DFT results

MgSnSb2 in P-4m2
functional: r²SCAN+rVV10
volume: 34 Å³/atom

Mo$_{2}$TcO$_{8}$ in C2/m
functional: r²SCAN+U
net moment per magnetic atom with spins free to turn: 0.00 μB